lone Bi ad-atom on Ta(110) by transition-state theory on r2SCAN+rVV10 (remark: this method missed its lab check on barriers) → surface-diffusion hop rate per path, lowest-barrier direction, 25 °C 720000 s⁻¹, surface-diffusion hop rate per path, lowest-barrier direction, 100 °C 1.3e+07 s⁻¹, surface-diffusion hop rate per path, lowest-barrier direction, 250 °C 3.5e+08 s⁻¹, surface-diffusion hop rate per path, lowest-barrier direction, 400 °C 2.1e+09 s⁻¹